Simulation summary

r²SCAN run on O-for-N substitution at the (10-12) twin interface in WC-type TaN, most compressed N substitutional site, solute coverage 1/0.69 nm⁻² (remark: not checked against measurements) finished: segregation energy from a substitutional site in bulk TaN (negative if bound) = -0.94 eV